Crystal, Space group, Case, experimental value, Theory, Remark, Result
ScSbS3, P21/m, for T = 300 K, -, r²SCAN+rVV10, -, "κL,a 5.6 W/mK; κL along b 8.8 W/mK; lattice thermal conductivity κl in the c direction 1.3 W/mK"
MnCrVSe4, Cm, at 600 K, -, r²SCAN, "metallic, and in good metals electrons carry most of the heat; the lattice part leaves out scattering by electrons, so may be too high", lattice contribution to the thermal conductivity 1.6 W/mK; lattice thermal conductivity without isotope scattering 1.6 W/mK; lattice contribution to the thermal conductivity with 100 nm grains 1.4 W/mK; phonon thermal diffusivity Dph 0.81 mm²/s; constant-volume volumetric heat capacity ρc_v 2.02 MJ/(m³ K); Cv-weighted anharmonic phonon linewidth as % of frequency 3.9
Sr4Ta2O9 (strontium tantalum oxide), P-3c1, for T = 300 K, -, r²SCAN, -, lattice contribution to the thermal conductivity 1.8 W/mK; lattice thermal conductivity without isotope scattering 1.8 W/mK; lattice contribution to the thermal conductivity with 100 nm grains 1.6 W/mK; phonon thermal diffusivity Dph 0.84 mm²/s; constant-volume volumetric heat capacity ρc_v 2.19 MJ/(m³ K); Cv-weighted anharmonic phonon linewidth as % of frequency 3.8
CdZnTeSe, R3m, at 300 K, -, r²SCAN+rVV10, -, lattice contribution to the thermal conductivity 6.7 W/mK; lattice thermal conductivity without isotope scattering 6.9 W/mK; lattice contribution to the thermal conductivity with 100 nm grains 3.4 W/mK; phonon thermal diffusivity Dph 4.8 mm²/s; constant-volume volumetric heat capacity ρc_v 1.41 MJ/(m³ K); Cv-weighted anharmonic phonon linewidth as % of frequency 1.9
Zn2(SeO3)F2, Pnma, at 300 K, -, r²SCAN, -, lattice contribution to the thermal conductivity 3.2 W/mK; lattice thermal conductivity without isotope scattering 3.3 W/mK; lattice contribution to the thermal conductivity with 100 nm grains 2.5 W/mK; phonon thermal diffusivity Dph 1.2 mm²/s; constant-volume volumetric heat capacity ρc_v 2.79 MJ/(m³ K); Cv-weighted anharmonic phonon linewidth as % of frequency 3.0
Co5MnSe8 (cobalt manganese selenide), F-43m, for T = 600 K, -, r²SCAN, -, lattice contribution to the thermal conductivity 5.8 W/mK; lattice thermal conductivity without isotope scattering 5.9 W/mK; lattice contribution to the thermal conductivity with 100 nm grains 3.9 W/mK; phonon thermal diffusivity Dph 2.6 mm²/s; constant-volume volumetric heat capacity ρc_v 2.22 MJ/(m³ K); Cv-weighted anharmonic phonon linewidth as % of frequency 1.2
SrMg5P4 (strontium magnesium phosphide), P-3m1, for T = 300 K, -, r²SCAN, -, "κL,a 2.5 W/mK; κL along b 2.5 W/mK; lattice thermal conductivity κl in the c direction 2.1 W/mK"
MgGeB2O6, C2/c, for T = 600 K, -, r²SCAN, -, lattice contribution to the thermal conductivity 6.7 W/mK; lattice thermal conductivity without isotope scattering 6.8 W/mK; lattice contribution to the thermal conductivity with 100 nm grains 4.9 W/mK; phonon thermal diffusivity Dph 1.7 mm²/s; constant-volume volumetric heat capacity ρc_v 4.01 MJ/(m³ K); Cv-weighted anharmonic phonon linewidth as % of frequency 3.3
MnV2TeO7, P-1, for T = 300 K, -, r²SCAN+U, -, lattice contribution to the thermal conductivity 4.9 W/mK; lattice thermal conductivity without isotope scattering 4.9 W/mK; lattice contribution to the thermal conductivity with 100 nm grains 3.0 W/mK; phonon thermal diffusivity Dph 2.1 mm²/s; constant-volume volumetric heat capacity ρc_v 2.37 MJ/(m³ K); Cv-weighted anharmonic phonon linewidth as % of frequency 1.9
Li4SeO5, C2/c, at 300 K, -, r²SCAN, -, lattice contribution to the thermal conductivity 8.2 W/mK; lattice thermal conductivity without isotope scattering 8.3 W/mK; lattice contribution to the thermal conductivity with 100 nm grains 5.4 W/mK; phonon thermal diffusivity Dph 2.7 mm²/s; constant-volume volumetric heat capacity ρc_v 3.03 MJ/(m³ K); Cv-weighted anharmonic phonon linewidth as % of frequency 2.7
Mo2Te3Se, P-6m2, at 300 K, -, r²SCAN+rVV10, -, "κL,a 30 W/mK; κL along b 30 W/mK; lattice thermal conductivity κl in the c direction 1.3 W/mK"
CuMg2InSe4 (copper magnesium indium selenide), Cm, for T = 300 K, -, r²SCAN+rVV10, -, "κL,a 4.0 W/mK; κL along b 4.6 W/mK; lattice thermal conductivity κl in the c direction 3.5 W/mK"
tetragonal rutile SnO2, -, for T = 300 K, "thermal conductivity 0.311 W/(cm K) (ceramic, 315 K, 98 wt% SnO2, bulk density 6.5 g/cm3)", r²SCAN, -, lattice contribution to the thermal conductivity 45 W/mK; lattice thermal conductivity without isotope scattering 48 W/mK; lattice contribution to the thermal conductivity with 100 nm grains 23 W/mK; phonon thermal diffusivity Dph 18 mm²/s; constant-volume volumetric heat capacity ρc_v 2.54 MJ/(m³ K); Cv-weighted anharmonic phonon linewidth as % of frequency 0.68
Tl2PtCl6 (thallium platinum chloride), Fm-3m, for T = 300 K, -, r²SCAN+rVV10, -, lattice contribution to the thermal conductivity 0.48 W/mK; lattice thermal conductivity without isotope scattering 0.49 W/mK; lattice contribution to the thermal conductivity with 100 nm grains 0.41 W/mK; phonon thermal diffusivity Dph 0.31 mm²/s; constant-volume volumetric heat capacity ρc_v 1.54 MJ/(m³ K); Cv-weighted anharmonic phonon linewidth as % of frequency 5.7
GdScO3, Pnma, at 600 K, -, r²SCAN, -, lattice contribution to the thermal conductivity 2.1 W/mK; lattice thermal conductivity without isotope scattering 2.1 W/mK; lattice contribution to the thermal conductivity with 100 nm grains 1.8 W/mK; phonon thermal diffusivity Dph 0.68 mm²/s; constant-volume volumetric heat capacity ρc_v 3.11 MJ/(m³ K); Cv-weighted anharmonic phonon linewidth as % of frequency 6.5
Al4SnS7 (aluminum tin sulfide), Pmn21, for T = 300 K, -, r²SCAN, -, lattice contribution to the thermal conductivity 3.6 W/mK; lattice thermal conductivity without isotope scattering 3.7 W/mK; lattice contribution to the thermal conductivity with 100 nm grains 2.0 W/mK; phonon thermal diffusivity Dph 2.4 mm²/s; constant-volume volumetric heat capacity ρc_v 1.48 MJ/(m³ K); Cv-weighted anharmonic phonon linewidth as % of frequency 1.2
Sr3N2 (strontium nitride), R-3, for T = 300 K, -, r²SCAN, -, "κL,a 3.7 W/mK; κL along b 3.7 W/mK; lattice thermal conductivity κl in the c direction 2.2 W/mK"
Dy2SnS5 (dysprosium tin sulfide), Pbam, for T = 600 K, -, r²SCAN, -, lattice contribution to the thermal conductivity 1.8 W/mK; lattice thermal conductivity without isotope scattering 1.9 W/mK; lattice contribution to the thermal conductivity with 100 nm grains 1.5 W/mK; phonon thermal diffusivity Dph 0.95 mm²/s; constant-volume volumetric heat capacity ρc_v 1.95 MJ/(m³ K); Cv-weighted anharmonic phonon linewidth as % of frequency 4.1
CuAl2-type FeSn2, -, for T = 600 K, -, r²SCAN, "metallic, and in good metals electrons carry most of the heat; by PBEsol, their part is 21 W/(m K) at 300 K; the lattice part leaves out scattering by electrons, so may be too high", "κL,a 2.3 W/mK; κL along b 2.3 W/mK; lattice thermal conductivity κl in the c direction 2.9 W/mK"
Ca2SeS, P4/mmm, at 300 K, -, r²SCAN, -, "κL,a 13 W/mK; κL along b 13 W/mK; lattice thermal conductivity κl in the c direction 11 W/mK"
AgCdGaTe3 (silver cadmium gallium telluride), Cm, for T = 300 K, -, r²SCAN+rVV10, -, "κL,a 1.5 W/mK; κL along b 2.0 W/mK; lattice thermal conductivity κl in the c direction 1.6 W/mK"
PbZrO3 (lead zirconium oxide), R-3, for T = 300 K, "PbZrO3 (Pbam): thermal conductivity 0.0136 W/(cm K) (ceramic, 345.2 K, 74.5% dense, measured in vacuum)", r²SCAN+rVV10, -, lattice contribution to the thermal conductivity 5.1 W/mK; lattice thermal conductivity without isotope scattering 5.1 W/mK; lattice contribution to the thermal conductivity with 100 nm grains 3.3 W/mK; phonon thermal diffusivity Dph 2.4 mm²/s; constant-volume volumetric heat capacity ρc_v 2.07 MJ/(m³ K); Cv-weighted anharmonic phonon linewidth as % of frequency 2.4
SrIrCl6 (strontium iridium chloride), C2/c, for T = 300 K, -, r²SCAN+rVV10, -, "κL,a 0.70 W/mK; κL along b 0.58 W/mK; lattice thermal conductivity κl in the c direction 0.92 W/mK"
Ba2FeNbO6, P63/mmc, at 300 K, -, r²SCAN+U, -, "κL,a 3.0 W/mK; κL along b 3.0 W/mK; lattice thermal conductivity κl in the c direction 2.9 W/mK"
Ga3AlN4 (gallium aluminum nitride), Pm, for T = 300 K, -, r²SCAN, -, lattice contribution to the thermal conductivity 140 W/mK; lattice thermal conductivity without isotope scattering 150 W/mK; lattice contribution to the thermal conductivity with 100 nm grains 33 W/mK; phonon thermal diffusivity Dph 56 mm²/s; constant-volume volumetric heat capacity ρc_v 2.52 MJ/(m³ K); Cv-weighted anharmonic phonon linewidth as % of frequency 0.30
HoCuS2 (holmium copper sulfide), Pnma, for T = 300 K, -, r²SCAN, -, lattice contribution to the thermal conductivity 2.1 W/mK; lattice thermal conductivity without isotope scattering 2.1 W/mK; lattice contribution to the thermal conductivity with 100 nm grains 1.5 W/mK; phonon thermal diffusivity Dph 1.1 mm²/s; constant-volume volumetric heat capacity ρc_v 1.89 MJ/(m³ K); Cv-weighted anharmonic phonon linewidth as % of frequency 4.7
Ba3Mg2Cu2Sb4 (barium magnesium copper antimonide), P-3m1, for T = 300 K, -, r²SCAN+rVV10, -, lattice contribution to the thermal conductivity 3.3 W/mK; lattice thermal conductivity without isotope scattering 3.3 W/mK; lattice contribution to the thermal conductivity with 100 nm grains 2.4 W/mK; phonon thermal diffusivity Dph 2.5 mm²/s; constant-volume volumetric heat capacity ρc_v 1.33 MJ/(m³ K); Cv-weighted anharmonic phonon linewidth as % of frequency 1.2
AuF (gold fluoride), P21/m, for T = 600 K, -, r²SCAN+rVV10, -, "κL,a 0.98 W/mK; κL along b 10 W/mK; lattice thermal conductivity κl in the c direction 1.7 W/mK"
BaMo2TeO9, P21, for T = 300 K, -, r²SCAN, -, "κL,a 1.1 W/mK; κL along b 1.1 W/mK; lattice thermal conductivity κl in the c direction 0.87 W/mK"
alpha-Sm2S3, -, for T = 600 K, -, r²SCAN, -, "κL,a 1.2 W/mK; κL along b 1.9 W/mK; lattice thermal conductivity κl in the c direction 1.0 W/mK"
TiNb3O6 (titanium niobium oxide), R-3, for T = 600 K, -, r²SCAN+U, -, "κL,a 5.3 W/mK; κL along b 5.3 W/mK; lattice thermal conductivity κl in the c direction 6.2 W/mK"
KNdSiS4, P21, at 300 K, -, r²SCAN+rVV10, -, "κL,a 1.1 W/mK; κL along b 1.2 W/mK; lattice thermal conductivity κl in the c direction 0.73 W/mK"